First-principles data

DFT-r2SCAN gives substitutional C on the As site next to Ga on the As site in GaAs (defect charge of -1) (remark: such values missed their lab check; one k-point can split like atoms by about 0.3 eV) an As 3d ΔBE (initial state, defective minus perfect crystal, 2-atom average at 3.4 Å from the defect center) of -0.36 eV, an As 3d ΔBE (initial state, defective minus perfect crystal, 2-atom average at 4.5 Å from the defect center) of -0.31 eV, a mean As 3d BE shift vs. defect-free bulk in the initial-state approximation (2 atoms 5.2 Å from the defect centre, lower-valued of 2 groups at this distance) of -0.26 eV, an initial-state As 3d core-level binding energy shift relative to the pristine crystal, averaged over 2 atoms at 5.2 Å from the defect center (higher value of 2 inequivalent site types at that distance) of -0.16 eV, an As 3d initial-state CLS (binding-energy scale, perfect-crystal reference) of one atom at a distance of 5.3 Å from the defect centre of -0.20 eV and an As 3d ΔBE (initial state, defective minus perfect crystal, 2-atom average at 6.0 Å from the defect center) of -0.24 eV.
DFT-r2SCAN predicts that As on the B site next to As on the B site in cubic BAs (defect charge of 0) (remark: such values missed their lab check; one k-point can split like atoms by about 0.3 eV) has an initial-state ΔEB(As 3d), defective minus perfect crystal, for a single atom 1.3 Å from the defect centre (lower signed value of 2 site types there) of 0.04 eV, an initial-state As 3d core-level binding energy shift relative to the pristine crystal for an atom 1.3 Å from the defect center (higher value of 2 inequivalent site types at that distance) of 0.16 eV, an As 3d initial-state CLS (binding-energy scale, perfect-crystal reference) of one atom at a distance of 2.1 Å from the defect centre of -0.84 eV, an As 3d ΔBE (initial state, defective minus perfect crystal, 4-atom average at 2.9 Å from the defect center) of 0.21 eV, an As 3d initial-state CLS (binding-energy scale, perfect-crystal reference) of one atom at a distance of 3.5 Å from the defect centre of 0.18 eV and an As 3d initial-state CLS (binding-energy scale, perfect-crystal reference) of one atom at a distance of 3.6 Å from the defect centre of -0.14 eV.